HSE06 predicts that I replacing Se (site 3 of 3) in enargite-type Cu3PSe4 (1 of 16 replaced) (remark: doubtful: it includes the strain energy of another functional's geometry) has a substitution energy E_sub of 1.1 eV.
PBEsol+D3(BJ) predicts that Se replacing Cl (6-fold site) in ordered Cs0.5Li0.5Cl [No. 129] (1 of 16 replaced) (remark: doubtful: it includes the strain energy of another functional's geometry) has a substitution energy E_sub of 3.8 eV.
PBEsol gives Te replacing S in La2SrS2F4 [No. 139] (1 of 8 replaced) a substitution energy E_sub of 1.9 eV.
LDA predicts that Ir replacing Ru in ZnRu2O6 [No. 136] (1 of 8 replaced) (remark: doubtful: it includes the strain energy of another functional's geometry) has a substitution energy E_sub of 0.7 eV.
PET-OMat-S (machine-learned potential) predicts that Mn replacing Co in GaCoMo [No. 216] (1 of 8 replaced) has a substitution energy E_sub of 0.7 eV.
PBEsol predicts that Ag replacing Ni in ZnNiPt2 [No. 123] (1 of 8 replaced) (remark: doubtful: the cells may be in different spin or electronic states, so their differences needn't come from the stated change) has a substitution energy E_sub of 0.5 eV.
AM05 gives Ge replacing N (6-fold site) in wurtsalt ZrZnN2 (1 of 18 replaced) (remark: doubtful: it includes the strain energy of another functional's geometry) a substitution energy E_sub of 4.3 eV.
r2SCAN+SOC predicts that Pb replacing Al (next to 8 Al and 4 Cu) in Al7Cu [No. 8] (1 of 42 replaced) (remark: doubtful: it includes the strain energy of another functional's geometry) has a substitution energy E_sub of 1.7 eV.
HSE06 predicts that N replacing As (next to 4 In) in Ga2In3As2Sb3 [No. 5] (1 of 6 replaced) has a substitution energy E_sub of 2.1 eV.
SCAN predicts that Mg substituting for Na in NaSeAsS [Cc] (1 in 8) (remark: doubtful: it includes the strain energy of another functional's geometry) has a substitution energy E_sub of -0.1 eV.
PET-OMAD-S (machine-learned potential) gives In substituting for Ti in ZrTiSe4 [P2/m] (1 in 4) (remark: doubtful: it includes the strain energy of another functional's geometry) a substitution energy E_sub of 2.8 eV.
r2SCAN predicts that W replacing vanadium (site 2 of 2) in InV4C2Sb [No. 187] (1 of 16 replaced) has a substitution energy E_sub of 1.0 eV.
r2SCAN gives Pt replacing Rh in Co7Rh [No. 225] (1 of 4 replaced) a substitution energy E_sub of -0.2 eV.
PBEsol gives Hf replacing Zr (next to 6 C) in In2Zr8C3N3 [No. 164] (1 of 24 replaced) a substitution energy E_sub of -0.1 eV.
r2SCAN+D3(BJ) predicts that Sn replacing Sb (site 2 of 2) in SbS2 [No. 12] (1 of 12 replaced) has a substitution energy E_sub of 0.2 eV.
r2SCAN+rVV10 gives Zn replacing Cu in CuZrGeAs [No. 129] (1 of 8 replaced) (remark: doubtful) a substitution energy E_sub of 0.5 eV.
r2SCAN+rVV10 predicts that Ge replacing S (site 2 of 3) in TiS3 [No. 11] (1 of 24 replaced) (remark: doubtful: it includes the strain energy of another functional's geometry) has a substitution energy E_sub of 1.7 eV.
HSE06 predicts that Ta substituting for Ti in Ti2Ni2Ag [P4/mbm] (1 in 12) has a substitution energy E_sub of 0.7 eV.
PBEsol gives Mg replacing Zn in Zn2RuSc2 [No. 139] (1 of 10 replaced) a substitution energy E_sub of 0.3 eV.
r2SCAN+D3(BJ) gives P substituting for Te (next to 2 Bi, 3 In and 1 Sb) in In2BiSbTe4 [P2/m] (1 in 16) (remark: doubtful: it includes the strain energy of another functional's geometry) a substitution energy E_sub of 0.5 eV.
PBEsol gives Pt replacing Cu in CuSc2Si3 [No. 69] (1 of 6 replaced) a substitution energy E_sub of -1.2 eV.
r2SCAN+D3(BJ)-ATM gives Bi replacing Sn in Sn2Pd9Hf [No. 123] (1 of 4 replaced) a substitution energy E_sub of 1.2 eV.
r2SCAN+D3(BJ)-ATM predicts that In replacing Ga (site 1 of 4) in ordered GaP0.25Sb0.75 [No. 160] (1 of 16 replaced) has a substitution energy E_sub of 0.4 eV.
BEEF-vdW gives Bi replacing Pb (site 1 of 2) in NbZrPb2O6 [No. 160] (1 of 8 replaced) (remark: doubtful: it includes the strain energy of another functional's geometry) a substitution energy E_sub of 1.2 eV.
LDA predicts that Pb substituting for Lu in LiLuC2O6 [R-3] (1 in 4) (remark: doubtful: it includes the strain energy of another functional's geometry) has a substitution energy E_sub of 7.1 eV.
r2SCAN+rVV10 predicts that Ni replacing Ir in Al4CuAg2Ir [No. 156] (1 of 4 replaced) has a substitution energy E_sub of 0.8 eV.
PBEsol gives Mn substituting for Fe in cubic BaFeO3 [Pm-3m] (1 in 7) a substitution energy E_sub of -1.1 eV.
vdW-DF2 predicts that Au replacing Zn in Zn2WTi3 [No. 123] (1 of 8 replaced) (remark: doubtful: it includes the strain energy of another functional's geometry) has a substitution energy E_sub of -0.1 eV.
PBEsol predicts that La replacing Sr in InPd4Sr2As3 [No. 21] (1 of 6 replaced) has a substitution energy E_sub of -0.8 eV.
N12 predicts that Si replacing Ga (site 1 of 3) in Ga5Ca3 [No. 11] (1 of 20 replaced) (remark: doubtful: it includes the strain energy of another functional's geometry) has a substitution energy E_sub of 0.1 eV.
r2SCAN gives Si replacing Ge in Ti3Ge [No. 139] (1 of 9 replaced) a substitution energy E_sub of -0.1 eV.
SevenNet-0 (machine-learned potential) gives Te substituting for Se (site 3 of 5) in NbMo3S3Se5 [Cm] (1 in 10) (remark: doubtful: it includes the strain energy of another functional's geometry) a substitution energy E_sub of 0.5 eV.